Calculated properties

crystal & symmetry & method & absorption of a small sphere in water (400 to 700 nm) [μm²/μm³] & absorption of a small sphere in water (700 to 1350 nm) [μm²/μm³] \\
\hline
ScZn$_{2}$Ge & P4/mmm & r²SCAN & 12 & 4.5 \\
ZrNb$_{2}$Sn & Cmcm & r²SCAN & 14 & 5.1 \\
Sc$_{2}$ZrTe$_{4}$ & C2/m & r²SCAN+rVV10 & 12 & 7.6 \\
Cu3Si & Pmmn & r²SCAN & 17 & 5.4 \\
Pd$_{4}$CuAu$_{4}$ & I4/mmm & r²SCAN & 21 & 4.7 \\
In$_{2}$AsSe & P4/mmm & r²SCAN & 10 & 11 \\
Sr$_{2}$Ag$_{4}$Al$_{3}$ & Fmmm & r²SCAN & 21 & 4.8 \\
Cs$_{2}$Se$_{2}$Cl & C2/m & r²SCAN+rVV10 & 12 & 7.7 \\
La$_{6}$CoNiSn$_{2}$ & I4/mmm & r²SCAN & 14 & 5.5 \\
Pt4Cu7Au & P-3m1 & r²SCAN & 20 & 3.2 \\
Cu$_{3}$Ag$_{2}$Au$_{2}$ & C2/m & r²SCAN & 31 & 1.1 \\
Sc2Pd9Ag & P4/mmm & r²SCAN & 13 & 6.6 \\
rocksalt ThP & - & r²SCAN & 12 & 21 \\
CaPd$_{2}$Ga & P6$_{3}$/mmc & r²SCAN & 31 & 7.0 \\
MgNiPd$_{2}$ & P4/mmm & r²SCAN & 19 & 3.6 \\
SrLaRh$_{2}$In$_{4}$ & Amm2 & r²SCAN & 16 & 6.8 \\
Ca$_{3}$Zn$_{2}$Ge$_{4}$ & C2/m & r²SCAN & 8.8 & 3.5 \\
Cu$_{6}$Si & R-3m & r²SCAN & 26 & 2.4 \\
Ga$_{8}$As$_{7}$N & F-43m & r²SCAN & 3.5 & 1.3 \\
LaPd2Bi & P63/mmc & r²SCAN & 15 & 9.7 \\
Sc4PdCu2In & R-3m & r²SCAN & 22 & 9.7 \\
Y$_{2}$NiCu & P2$_{1}$/m & r²SCAN & 21 & 6.1 \\
LuCdSn & I4/mmm & r²SCAN & 12 & 6.0 \\
Ba$_{2}$PdSi$_{3}$ & Fmmm & r²SCAN & 15 & 8.8 \\